First-principles data

We ran GGA-PBE on PdPtGe (Pm) and found that its shortest Pt nearest-neighbour distance is 2.482 Å and its longest Pt bond length in the first coordination shell is 2.987 Å.